With PET-OMat-S (machine-learned potential), we obtain for WSiGe (Cmmm) an atomic volume of 14.5 Å³/atom.

Calculations on a neutral vacancy on the Te sublattice (V_{Te}) (site 3 of 4) in rhombohedral MgCd6Se3Te4 (R3m) (simulation box of 42 atoms) with DFT-r2SCAN yield a theoretical largest eigenvalue gap in the neighborhood of the Fermi level of 0.902 eV and a theoretical E_LUMO − E_HOMO of 0.902 eV.

Calculations on the (110) surface of cubic MgHfNiCu (F-43m) (t_film = 8.8 Å) with SG4 yield a theoretical band-gap energy of 0.00 eV.

Calculations on a substitutional Ga impurity at the Sn site (Ga_{Sn}) in trigonal SrSn2 (P-3m1) (1/18 substitution) with DFT-HSE06 yield a ΔE_sub of -0.12 eV.